formula; space group; case; theory; remark; result
gallium nitride; -; beryllium-calcium pair (Be_Ga–Ca_Ga), net spin 1 μB at charge +1 and 0 μB at charge 0; HSE06 hybrid DFT; -; "ΔQ in the one-dimensional configuration coordinate diagram (+1/0) 1.97 amu^½ Å; largest atomic displacement between the +1 and 0 charge states 0.16 Å"
monoclinic hafnium oxide; -; carbon-silicon pair (C_O–Si_Hf), on the O site with 4 Hf neighbours at a mean 2.20 Å, net spin 0 μB at charge +2 and 1 μB at charge +1, in a metastable form at charge +2; HISS; "it has rearranged away from the named sites; one charge is never the lowest (negative U)"; "ΔQ in the one-dimensional configuration coordinate diagram (+2/+1) 2.82 amu^½ Å; largest atomic displacement between the +2 and +1 charge states 0.15 Å"
4H-silicon carbide; -; vacancy-hydrogen pair (v_Si–Hᵢ), on the hexagonal site of Si, net spin 1 μB at charge 0 and 2 μB at charge -1; HISS; "may be a broken-symmetry spin state; the spin is unsure"; "ΔQ in the one-dimensional configuration coordinate diagram (0/-1) 0.87 amu^½ Å; largest atomic displacement between the 0 and -1 charge states 0.12 Å"
aluminum nitride; -; zinc-hydrogen pair (Zn_Al–Hᵢ), net spin 0 μB at charge 0 and 1 μB at charge -1, in a metastable form at charge 0; HISS; one charge is never the lowest (negative U); "ΔQ in the one-dimensional configuration coordinate diagram (0/-1) 4.96 amu^½ Å; largest atomic displacement between the 0 and -1 charge states 2.08 Å"
ordered Hf₀.₅Zr₀.₅O₂; Pc; vacancy-vacancy pair (v_O–v_Zr), on the O site with 1 Hf + 2 Zr neighbours at a mean 2.11 Å, net spin 1 μB at charge +1 and 0 μB at charge 0, in a metastable form at charge +1; HSE06 hybrid DFT; -; "ΔQ in the one-dimensional configuration coordinate diagram (+1/0) 3.13 amu^½ Å; largest atomic displacement between the +1 and 0 charge states 0.18 Å"
m-zirconia; -; beryllium-on-zirconium substitution, net spin 1 μB at charge -1 and 0 μB at charge -2; DD-r²SCAN; "it has rearranged away from the named sites; one charge is never the lowest (negative U)"; "ΔQ in the one-dimensional configuration coordinate diagram (-1/-2) 2.51 amu^½ Å; largest atomic displacement between the -1 and -2 charge states 0.21 Å"
interstitial H defect in the near-interface region of an amorphous Al₂O₃/bixbyite In₂O₃(001) stack; -; 1.3 Å into the bixbyite In2O3 from interface 2, bonded to 1 O at charge +1, bonded to 1 In at charge -1; HSE06 hybrid DFT; "one site in one model; one charge is only metastable; its depth differs with its charge; this method missed its lab check; includes rebonding"; ΔQ = (Σ mi ΔR_i²)^½ between charge states +1 and -1 7.0 amu^½ Å
bixbyite indium oxide; Ia3̄; arsenic-on-oxygen substitution, net spin 1 μB at charge +4 and 0 μB at charge +3; DD-r²SCAN; "it has rearranged away from the named sites; one charge is never the lowest (negative U)"; "ΔQ in the one-dimensional configuration coordinate diagram (+4/+3) 4.82 amu^½ Å; largest atomic displacement between the +4 and +3 charge states 0.33 Å"
α-quartz GeO2; P3121; S on O's site, net spin 1 μB at charge +1 and 0 μB at charge 0; DD-r²SCAN; the same atoms are lower as another defect; "ΔQ in the one-dimensional configuration coordinate diagram (+1/0) 2.55 amu^½ Å; largest atomic displacement between the +1 and 0 charge states 0.15 Å"
near-interface oxygen vacancy in a-La₂O₃/a-SiO₂; -; 4.6 Å into the amorphous SiO2 from interface 2, at a site bonded to 2 Si; HSE06 hybrid DFT; "one site in one model; the defect moves or rebonds away from this site; not converged with the cell's size; an unsure charge correction; this method missed its lab check; includes rebonding"; ΔQ = (Σ mi ΔR_i²)^½ between charge states +2 and 0 48.6 amu^½ Å
gallium phosphide; -; native gallium interstitial, net spin 0 μB at charge +1 and 1 μB at charge 0; HISS; one charge is never the lowest (negative U); "ΔQ in the one-dimensional configuration coordinate diagram (+1/0) 11.66 amu^½ Å; largest atomic displacement between the +1 and 0 charge states 1.15 Å"
magnesium oxide; -; palladium-on-magnesium substitution, net spin 2 μB at charge 0 and 1 μB at charge -1; DD-r²SCAN; -; "ΔQ in the one-dimensional configuration coordinate diagram (0/-1) 1.53 amu^½ Å; largest atomic displacement between the 0 and -1 charge states 0.18 Å"